When an O atom (bonded to 3 In and 1 Ga; 3.04 Å from the defect) (the lower in coupling of 2 such) at an O vacancy holding one H (charge +1; as H on metal; the missing O was bonded to 2 Ga and 1 Zn; nearest metals Ga at 1.8 Å, Ga at 2.1 Å, Zn at 2.7 Å, In at 3.6 Å and In at 3.9 Å) in low-density amorphous InGaZnO4 (5.24 g/cm³) is calculated with LAK on r²SCAN geometries (remark: such values missed their lab check; a learned potential made the glass), the ¹⁷O NMR quadrupolar coupling parameter C_Q is -2.26 MHz.